## monoclinic TaNbO₅ (Pm), Zr dopant on a Ta site, 1-in-4 replacement
revTPSS results
remark: doubtful
total magnetization of the cell: 0.496 Bohr magnetons
maximum local spin moment: 0.050 Bohr magnetons

## tetragonal ScTaO₄ (I-4m2), N dopant on an O site (next to 1 Sc and 2 Ta), 1-in-20 replacement
revPBE results
total magnetization of the cell: 1 Bohr magnetons
maximum local spin moment: 0.639 Bohr magnetons

## trigonal In₃GaAs₂Sb₂ (P3m1), Ge dopant on a Ga site, 1-in-4 replacement
PBE+D3(BJ) results
remark: doubtful
total magnetization of the cell: 0.238 Bohr magnetons
maximum local spin moment: 0.052 Bohr magnetons

## rhombohedral MgZnO₂ (R3m), Ni dopant on a Zn site, 1-in-7 replacement
PBE+U results
total magnetization of the cell: 2 Bohr magnetons
maximum local spin moment: 1.779 Bohr magnetons

## trigonal Ga₄TeSe₂S (P3m1), neutral Ga on the Se site (site 1 of 2), cell size N_atoms = 32
PBE+D4 results
remark: doubtful: the moment doesn't fit the electron count, so bands are partly filled on this k-mesh
total magnetization of the cell: 0.772 Bohr magnetons
maximum local spin moment: 0.146 Bohr magnetons

## In2GaP3 (P3m1), neutral P vacancy (next to 1 Ga and 3 In), under +0.5% of biaxial strain in the (0001) plane ({111} on the underlying cubic axes), 24-atom cell
B3LYP results
remark: doubtful
total magnetization of the cell: 0.500 Bohr magnetons
maximum local spin moment: 0.061 Bohr magnetons

## monoclinic HfTiS₄ (Pc), Cl dopant on a S site (site 4 of 4), 1-in-16 replacement
DFT (r2SCAN) results
total magnetization of the cell: 1 Bohr magnetons
maximum local spin moment: 0.742 Bohr magnetons

## trigonal Cd₂HgZnTe₄ (P3m1), Bi dopant on a Te site (next to 3 Hg and 1 Zn), 1-in-16 replacement
DFT-PBEsol results
remark: doubtful: the moment doesn't fit the electron count, so bands are partly filled on this k-mesh
total magnetization of the cell: 0.559 Bohr magnetons
maximum local spin moment: 0.108 Bohr magnetons

## Sn2S3Se (P3m1), P substituting for S (site 3 of 3), 1 in 12
PBE+D3 results
remark: doubtful: the moment doesn't fit the electron count, so bands are partly filled on this k-mesh
total magnetization of the cell: 0.876 Bohr magnetons
maximum local spin moment: 0.180 Bohr magnetons

## NaMgBO3 (C2/c), Ge substituting for B, 16.7% Ge
DFT (r2SCAN) results
total magnetization of the cell: 1 Bohr magnetons
maximum local spin moment: 0.330 Bohr magnetons

## SnSi3C4 (P3m1), neutral Sn vacancy, under -1.5% of biaxial strain in the (0001) plane (on the ordered crystal's own axes), 32-atom cell
PBE+D3 results
remark: doubtful: the moment doesn't fit the electron count, so bands are partly filled on this k-mesh
total magnetization of the cell: 1.055 Bohr magnetons
maximum local spin moment: 0.716 Bohr magnetons

## rhombohedral CaMgS₂ (R-3m), Cu dopant on a Mg site, 1-in-7 replacement
DFT-PBEsol results
total magnetization of the cell: 0.999 Bohr magnetons
maximum local spin moment: 0.387 Bohr magnetons

## Sb₄Se₃Te₃, Bi dopant on a Se site (site 3 of 3) in a sheet, 1-in-6 replacement
DFT (LDA) results
remark: doubtful
total magnetization of the cell: 0.000 Bohr magnetons
maximum local spin moment: 0.000 Bohr magnetons

## TiO2 (P6222), Al substituting for Ti, 1 in 9
DFT-PBEsol results
total magnetization of the cell: 1 Bohr magnetons
maximum local spin moment: 0.137 Bohr magnetons

## MgZn2O3 (P3m1), Ag substituting for Zn (site 4 of 4), 1 in 12
DFT-PBEsol results
remark: doubtful
total magnetization of the cell: 0.084 Bohr magnetons
maximum local spin moment: 0.023 Bohr magnetons

## cubic PbSiO₃ (Pm-3m), F dopant on an O site, 1-in-24 replacement
DFT-PBE results
remark: doubtful
total magnetization of the cell: 0.389 Bohr magnetons
maximum local spin moment: 0.018 Bohr magnetons